1. F/a-HfO2 at 6.7 F atoms nm⁻², P atom (bonded to 3 H, and to Hf of the surface) of intact adsorbed PH3, coverage 0.84 per nm²: r2SCAN ΔSCF on r2SCAN+rVV10 geometries (remark: its lab check passed, but had no case like this; one small patch, and a learned potential made the glass; the surface is metastable, as it has a lower form; a bond of the surface opens) P 2p3/2 BE (vs. E_vac of the adsorbate-free surface, one-point calibration to experiment) 137.28 eV
2. dissociation of adsorbed MoO2F2 into adsorbed MoOF2 and O on O-precovered Mo(110) (10.7 O atoms per nm²), 1.12 nm² cell: rev-vdW-DF2 (remark: the layer has a lower arrangement that the search missed; the barrier may be far too high, as the path may not begin at the reactant's lowest pose; the layer rearranges into a higher form than its reference, and a lower one may exist) length of the breaking Mo-O bond in the transition state 2.71 Å, magnitude of the imaginary vibrational wavenumber at the saddle point, slab kept rigid 36 cm-1, net adsorbate charge at the transition state from Bader analysis -1.60 e, ZPE(TS) − ZPE(reactant state) -0.02 eV
3. Au (Fm-3m), interstitial H next to a vacancy of Au: LAK + defect scattering theory specific residual resistivity (dilute limit) 3.91 μΩ cm per at.%
4. otherwise H-terminated diamond (111) surface, reaction H(g) + SiH2Cl* → SiH2* + HCl(g) (abstraction by a radical) at a surface C atom, a neighbouring C bears H, 0.88 nm² cell: rev-vdW-DF2//r2SCAN+rVV10 (remark: r2SCAN+rVV10 missed its lab check on barriers) barrier height referenced to the adsorbed state 0.31 eV, TS energy vs. separated reactants 0.19 eV, Eb,rev referenced to the adsorbed products 0.50 eV, overall kinetic barrier for reaction and desorption (largest cumulative climb between any state and a later one) 0.31 eV
5. clean (001)-oriented C54 TiSi2 surface, Si atom (in C2H6ClSi; bonded to 2 C and Cl, and to Si of the surface) of reacted SiMe2Cl2 (split into C2H6ClSi (on Si and Ti) and Cl (on Ti)), coverage 0.64 per nm²: PBEsol ΔSCF on r2SCAN+rVV10 geometries (remark: not checked against measurements; the thin slab distorts; the surface is metastable, as it has a lower form; other products may be lower) core-level Si 2p3/2 binding-energy shift (relative to Si bonded to 2 C and 2 Cl in gaseous SiMe2Cl2, after adding the adsorbate-free surface's work function) -3.26 eV
6. Os (P6_3/mmc), freestanding 1.08-nm-thick (0001)-oriented thin film, 5 atomic layers, with 7.7 Cl atoms/nm² adsorbed in an ordered layer on the top face, 300 K, current along [11-20]: r²SCAN (remark: not checked against measurements; the adsorbed atoms are so close that they probably repel and overlap) ballistic conductance normalised to width 15.3 G₀/nm, specific ballistic conductance Gb/A 1.09 ×10¹⁵ S/m², ballistic conductance per unit area relative to bulk 0.932, σ/σ_bulk (same constant τ) 0.648, ballistic conductance ratio G/G_clean (same crystallographic direction) 0.696
7. bare Ge(100) slab with p(2×2) dimer buckling, C atom (in C8H13Pt; bonded to 3 C and Pt) of reacted Pt(MeCp)Me3 (split into C8H13Pt (on Ge) and CH3 (on Ge)), coverage 0.78 per nm²: r2SCAN on r2SCAN+rVV10 geometries (remark: other products may be lower) ground-state partial charge on C from Bader analysis -0.07 e, final-state partial charge on C from Bader analysis, including the charge of the core hole -1.20 e, ΔN_Bader of the adsorbate (core-hole state minus ground state, overestimates charge transfer) 0.33
8. cubic Y2O3 (Ia-3), Hf on Y's site next to N on O's site, charge 0, C1 symmetry, local vibrational mode: the only one: r²SCAN (remark: its lab check passed, but had no case like this) ν_harm 707 cm-1, harmonic wavenumber after ¹⁴N → ¹⁵N isotopic substitution at the defect N atom 690 cm-1
9. intermediate of the gas-phase reaction Ti(N(CH3)2)4 + Si(NH2)4 → Ti(N(CH3)2)3(NH2) + Si(NH2)3(N(CH3)2), singlet, with both the old and the new bonds; second reactant: a molecular model of an amino group; surface modeled: silicon nitride: PW6B95-D3(BJ)//ωB97X-D3(BJ) (remark: not checked against measurements) 298 K enthalpy referenced to the isolated reactants -26.5 kJ mol⁻¹
10. amorphous indium-gallium oxide (2:1 In:Ga), Ga atom (bonded to 4 O; to 5 O without the defect; 2.29 Å from the defect) at an O vacancy holding one H (charge +1; as H on metal; the missing O was bonded to 3 In and 1 Ga; nearest metals In at 2.2 Å, In at 2.2 Å, In at 2.2 Å, Ga at 2.3 Å and Ga at 4.0 Å): r²SCAN (remark: not checked against measurements; a learned potential made the glass; without the cell's charged background, about 0.2 eV higher per unit of positive charge; with the core hole its sign may differ) Ga 1s XPS binding energy shift (initial-state approximation) referenced to the mean of all Ga sites in the defect-free film 0.13 eV, initial-state contribution to the Ga 1s binding energy shift, referenced to the same atom with no defect present 0.05 eV
11. (CH3)3CNH2* → CH3C(CH2)(CH3)NH2* + H* on Rh(111) precovered with 3.0 CH2CHCH2/nm², 1.01 nm² cell: harmonic transition-state theory on rev-vdW-DF2 (remark: this method missed its lab check on clean surfaces' barriers; any barrier to entering the layer is left out; may be too fast, as any rise to the separated fragments isn't counted) log10 of the reactive sticking probability at 300 °C, assuming no blocking by the layer -5.7
12. interstitial O near the SiO2/(001) Si interface stretched biaxially by 1.5%, 5.1 Å into the amorphous SiO2 from interface 2, bonded to 1 O + 1 Si at charge 0, bonded to 2 Si at charge -2, Fermi level at the VBM of Si, against O2 molecules: HSE (remark: one site in one model; not converged with the cell's size; its depth differs with its charge; not checked against measurements) formation energy of the defect with charge q = -2 2.37 eV